We ran HSE06 on r2SCAN geometries on an O atom (bonded to 2 In, 1 Ga and 1 Zn; to 2 In and 1 Zn without the defect; 2.42 Å from the defect) at an O vacancy (charge +2; the missing O was bonded to 1 In, 1 Ga and 2 Zn; nearest metals Ga at 2.0 Å, Zn at 2.1 Å, Zn at 2.2 Å, In at 2.4 Å and Ga at 3.5 Å) in InGaZnO4 in the amorphous state (remark: such values missed their lab check; a learned potential made the glass) and found that its ¹⁷O quadrupolar coupling constant C_Q is 2.83 MHz.